- Zn2TeSe [P4mm]: HSE (remark: doubtful: it includes the strain energy of another functional's geometry) E_mix (ref. ZnTe and ZnSe, both P4/nmm) 12.82 meV/atom